Calculated properties

Formula, Symmetry, Case, Theory, Remark, Result
rhombohedral bismuth telluride, -, Co_Bi defect, hybrid DFT (HSE06), a further charge may be stable; this method missed its lab check, most positive stable charge 0.00 e; lowest stable charge state q -1 e
a-InGaZnO (In:Ga:Zn = 1:2:1), -, "Ga atom (bonded to 4 O at 1.81 to 1.92 Å), undefected host, quenched structure no. 5", HSE06 on r2SCAN geometries, such values missed their lab check; a learned potential made the glass, ⁷¹Ga C_Q -12.6 MHz
monoclinic zirconia, P21/c, "Rh_Zr defect, charge -2, spin 1/2, about C1 symmetry, nucleus: O with 2 Zr at 2.00 to 2.11 Å and 1 Rh at 2.15 Å, 2.15 Å from the atom with the most spin", PBEsol on HSE06 geometries, this charge is never the stable one, isotropic ¹⁷O hyperfine constant A_iso -26.7 MHz; ¹⁷O anisotropic HFCC A_aniso (A∥ = A_iso + 2A_aniso) -3.37 MHz; eQV_zz/h at the ¹⁷O nucleus -3.29 MHz; Voronoi atomic spin population ρ 0.024 electrons
CO adsorbed on bare monoclinic WO3(001), -, "coverage 0.92 per nm², intact", ωB97M-V//r2SCAN+rVV10, -, adsorption energy (negative if bound) -0.51 eV
"amorphous HfO2 with 6.7 OH per nm², then modified (OH replaced by Br: 3.3 per nm²)", -, "recoil ejection of Br from the surface, kick along the outward normal to the Br atom, which has 2 Br-Hf bonds to the surface and lies 2.00 Å below the highest atom, 1.19 nm² cell at 0 K", r2SCAN molecular dynamics, not checked against measurements; a learned potential made the glass, estimated asymptotic outward kinetic energy of Br for an initial recoil energy of 7.567 eV 1.50 eV
a-InGaO (In:Ga = 1:2), -, "Ga atom (bonded to 4 O; 3.63 Å from the defect) at an O vacancy holding one H (charge +1; as H on metal; the missing O was bonded to 2 Ga; nearest metals Ga at 1.8 Å, Ga at 2.0 Å, Ga at 2.7 Å, In at 3.3 Å and In at 3.6 Å)", LAK on r2SCAN geometries, such values missed their lab check; a learned potential made the glass, ⁷¹Ga C_Q 20.4 MHz
"β-Si3N4(10-10) after exchange of 4.5 N/nm² for Br at a Br:N ratio of 3:1, starting from the bare surface", -, "removal of one surface atom as SiBr4(g), 1.32 nm² supercell", rev-vdW-DF2//r2SCAN+rVV10, "not checked against measurements; a rebuilt layer, which a real surface needn't reach; an upper bound", "lowest removal energy found among the sites, with any ligands supplied by the surface 3.75 eV"
theta-alumina, C2/m, "Mg_Al defect, charge 0, spin 1/2, on the Al site with 6 O at a mean 1.93 Å, about C1 symmetry, nucleus: O with 3 Al at 1.76 to 1.90 Å, 2.94 Å from the atom with the most spin", DD-PBE0 on HSE06 geometries, "HSE06, which gave the structure, may spread the hole too far", isotropic ¹⁷O hyperfine constant A_iso -5.80 MHz; ¹⁷O anisotropic HFCC A_aniso (A∥ = A_iso + 2A_aniso) -4.97 MHz; eQV_zz/h at the ¹⁷O nucleus 2.62 MHz; Voronoi atomic spin population ρ 0.025 electrons
ruthenium aluminide, Pm-3m, "Y_Ru defect, rich limits from the elemental reference phases or the onset of spontaneous vacancy formation, neglecting secondary compound phases", PBEsol on r2SCAN geometries, not checked against measurements, dissolution energy of Y from bulk Y (Ru-rich) 1.55 eV; dissolution energy of Y from bulk Y (Al-rich) 0.29 eV
BF3 on the (101) surface of α-cristobalite SiO2 carrying 4.9 F atoms per nm², -, molecularly adsorbed at 0.61 per nm², r2SCAN+rVV10, not checked against measurements, adsorption energy (negative if bound) -0.30 eV
clean Cu(110), -, "surface Cu atom (bonded to H and 7 Cu; level with the adsorbate-free surface's top heavy atom; one of 2 alike) beside the adsorbed product of the step N2H4 → NHNH2* + H* (N2H4 dissociates at a bond to H), surface coverage 0.93 nm⁻²", r2SCAN on r2SCAN+rVV10 geometries, the product may have lower forms, ground-state QTAIM charge of Cu 0.08 e; Bader charge of Cu with the core hole (hole charge included) 0.53 e
Si2H6(a) → SiH3SiH2(a) + H(a) on the Mo(321) surface with a preadsorbed silicon density of 5.4 atoms/nm², -, supercell area of 1.11 nm², RPBE//rev-vdW-DF2, an adsorbate has partly split; it may split as it lands, activation energy (E_a) relative to the adsorbed reactant state 0.18 eV
dissociation of adsorbed SiH2I2 into SiHI2* and H* on Si-terminated NbSi2(10-12) bearing 7.8 CH3O per nm², -, supercell area of 1.53 nm², harmonic transition-state theory on RPBE//rev-vdW-DF2, "the barrier may be too high, as the path starts above the reactants' lowest state; the surface itself rearranges; the layer rearranges into a higher form than its reference, and a lower one may exist; the barrier may be too low, as DFT didn't follow the whole path", log10 of the unblocked reaction probability per gas-surface encounter at 300 °C (no blocking by the layer) -23.7
isolated Sb(ads) at step B (triangular microfacet) of Hf(0001), -, -, transition-state theory on r2SCAN+rVV10 with PBEsol's prefactor, "this method missed its lab check on barriers; the program warned about an electronic state; the slab's magnetism may be an artefact; the prefactor is assumed, and may be tenfold off; only a scale, as the barrier is under 3 kT", step-down rate per path via exchange with a step-edge atom at 250 °C 1.4e+11 s⁻¹; step-down rate per path via exchange with a step-edge atom at 400 °C 2.5e+11 s⁻¹
adsorbed SiH3SiH2 on the Ni-terminated δ-phase Ni2Si(100) slab (lattice parameters b < a < c) with a preadsorbed CH2CHCH2 coverage of 2.9 nm⁻², -, supercell area of 1.05 nm², rev-vdW-DF2, "this method missed its lab check on clean surfaces; the layer rearranges into a higher form than its reference, and a lower one may exist; an adsorbate has partly split; a bond is so stretched that an adsorbate may be little more than its pieces", change in adsorption energy relative to the clean surface (positive = weaker binding) 1.11 eV
gaseous RhH2Cl, -, name: chlorodihydridorhodium, binary-encounter-Bethe (BEB) theory on G0W0 levels//ωB97X-D3(BJ), "not checked against measurements; a species has a lower, rearranged form", total ionization cross section at an incident electron energy of 10 eV 0.0908 Å²; total ionization cross section at an incident electron energy of 12 eV 0.647 Å²; total ionization cross section at an incident electron energy of 15 eV 2.30 Å²; total ionization cross section at an incident electron energy of 20 eV 4.90 Å²; total ionization cross section at an incident electron energy of 30 eV 8.11 Å²; total ionization cross section at an incident electron energy of 50 eV 10.5 Å²
ZrSiO4, I41/amd, "Al on Si's site, charge +1, spin 1, about C2 symmetry, nucleus: O with 1 Si at 1.63 Å and 2 Zr at 2.13 to 2.32 Å, 2.79 Å from the atom with the most spin, mean of 2 alike", r2SCAN on HSE06 geometries, "a lower, rearranged state exists; in a test radical the isotropic part was over 25% off the all-electron value", isotropic ¹⁷O hyperfine constant A_iso -3.91 MHz; ¹⁷O anisotropic HFCC A_aniso (A∥ = A_iso + 2A_aniso) -4.19 MHz
Ti5Si3, P63/mcm, "Y on Ti's site, the lowest of the inequivalent sites, rich limits set by the pure elements or spontaneous vacancies, ignoring other compounds", PBEsol on r2SCAN geometries, not checked against measurements, dissolution energy of Y from bulk Y (Ti-rich) 0.84 eV; dissolution energy of Y from bulk Y (Si-rich) -0.50 eV
normal spinel magnesium aluminate, -, Mn_i defect, hybrid DFT (HSE06), a lower state may be missing; this method missed its lab check, most positive stable charge 4 e; lowest stable charge state q 0.00 e
HfZrO4, Pc, "F on O's site next to Sc on Hf's site, polar orthorhombic phase, Hf and Zr in alternate (001) planes, charge -1, spin 1/2, on the O site with 2 Hf and 1 Zr at a mean 2.11 Å, about C1 symmetry, nucleus: F with 1 Sc at 2.13 Å, 1 Hf at 2.24 Å and 1 Zr at 2.34 Å, part of the defect, 2.34 Å from the atom with the most spin", hybrid DFT (HSE06), in a test radical the isotropic part was over 25% off the all-electron value, smallest-magnitude ¹⁹F HFC tensor principal component 29.1 MHz; intermediate-magnitude principal value of the ¹⁹F hyperfine tensor 30.3 MHz; principal fluorine-19 hyperfine coupling of greatest magnitude 45.0 MHz; core spin-polarization component of the ¹⁹F isotropic HFCC -0.69 MHz
rutile TiO2, P42/mnm, "Al on Ti's site next to interstitial H, charge 0, C1 symmetry, local vibrational mode: the 2nd highest of 2, a bend or wag of H across its bond to O", PBEsol at r2SCAN's lattice, the perfect host has unstable modes in r2SCAN, harmonic vibrational frequency 1020 cm^-1
gas-phase dissociation Ta(NEt)Cl3 → TaCl3 + NEt, -, -, CCSD(T)//ωB97X-D3(BJ), not checked against measurements; a ground state's spin is unsure, BDE(0 K) 6.30 eV
cubic CeO₂, -, Au atom occupying a Ce lattice site, DD-RSH-CAM, "spin-orbit coupling matters here, and is left out; less sure for a partly filled d or f shell; r2SCAN misplaces the host's 4f levels; a lower state may be missing", (3-/-) level relative to the valence band maximum 3.31 eV; (3-/-) level's depth below the conduction band minimum 1.83 eV
c-boron nitride, -, "(H_i–Be_B) defect complex, charge -1, spin 1/2, about C3v symmetry, nucleus: N with 3 B at 1.51 to 1.54 Å and 1 Be at 1.68 Å, 1.84 Å from the atom with the most spin, mean of 3 alike", r2SCAN on HSE06 geometries, this charge is never the stable one, e²Qq/h (¹⁴N) -1.92 MHz; Voronoi atomic spin population ρ 0.062 electrons
Hf0.5Zr0.5O2 in the tetragonal P42/nmc phase with 3.12% anion-site C substitution and compensating vacancies on 3.12% of the O sites, -, "fully relaxed, single Hf16Zr16C2O60 SQS", DFT (r2SCAN), not checked against measurements, computed energy band gap (counting any defect levels) 3.08 eV
Si(100)-2×1 with the dangling bond of every dimer atom saturated by one H, -, "etch step (*Si)2(*SiH)Si• + XeF2(g) → (*Si)2(*SiH)SiF + XeF(g) (the dangling bond taking F from XeF2), cell area 1.18 nm²", rev-vdW-DF2//r2SCAN+rVV10, r2SCAN+rVV10 missed its lab check on barriers; no saddle was found; other bonds change too; semilocal DFT tends to lower or remove radicals' barriers, "largest forward energy span between any two states of the reaction profile, including desorption 2.87 eV"
reaction HI* → H* + I* on Ru/Si-terminated CsCl-type RuSi(110) precovered with 5.1 I per nm², -, supercell area of 0.97 nm², r2SCAN+rVV10//rev-vdW-DF2, "not checked against measurements; the layer rearranges into a higher form than its reference, and a lower one may exist", reaction energy with each species adsorbed separately -0.20 eV
a-InGaZnO (In:Ga:Zn = 2:1:3), -, "O atom (neighbours Zn at 1.88 Å (which has 4 O), Zn at 1.91 Å (4 O), Zn at 1.93 Å (4 O); 2.98 Å from the defect) at an O vacancy (charge 0; the missing O was bonded to 2 In, 1 Ga and 1 Zn; nearest metals In at 2.3 Å, In at 2.4 Å, Zn at 2.5 Å, Ga at 3.0 Å and Zn at 3.2 Å), 1 eV broadening, energies calibrated against the measured ZnO peak", r2SCAN with half a core hole, such values missed their lab check; a learned potential made the glass, "E_onset (O K-edge, σ = 0.25 Mb) 531.51 eV; O K-edge XAS centroid (528–548 eV) 538.72 eV; O K-edge NEXAFS peak position (1st of 2) 535.4 eV; energy of the 2nd of 2 peaks in the O K-edge XANES 542.6 eV"
a free-standing (0001) film of 6 cation layers cut from hexagonal (P-3m1) La2O3, -, "indexed on a 3.9 × 3.9 × 6.1 Å cell, 2×2 cell, bare, doped with 1 Si for La and 1 N for O per 53 Å² cell, dopants in the middle layers", r2SCAN+rVV10, not checked against measurements, mean CN_eff(Si) 4.0; mean distance from Si to its bonded neighbours 1.691 Å; average Bader effective charge of Si 3.14 e; mean cation CN of N 4; mean distance from N to its bonded neighbours 2.220 Å; average Bader effective charge of N -1.98 e
gaseous W(vtms)(CO)4, -, name: tetracarbonyl(vinyltrimethylsilane)tungsten, binary-encounter-Bethe (BEB) theory on G0W0 levels//ωB97X-D3(BJ), not checked against measurements, peak total electron-impact ionisation cross-section 36.9 Å²; electron kinetic energy at the ionisation cross-section peak (E_peak) 76 eV
product complex of the gas-phase silylation NbCp(CO)4 + SiH4 → Nb(SiH3)(CO)4 + CpH, -, 2S+1 = 1, ωB97X-D3(BJ), -, r_H–C (bond formed during the reaction) 1.10 Å; H-C Mayer bond order (bond formed by the reaction) 0.95
SiH3CH3 adsorbed on a silicon-terminated TaSi2(10-12) slab precovered with 7.9 bromine atoms per nm², -, supercell area of 1.53 nm², rev-vdW-DF2, the surface itself rearranges; an adsorbed state may be short-lived; the layer has a lower arrangement that the search missed; may include a further rebuilding of the surface, r(C–H) within the adsorbate 1.10 Å; r(C–Si) within the adsorbate 1.88 Å; longest Si–H bond in the adsorbed species 1.50 Å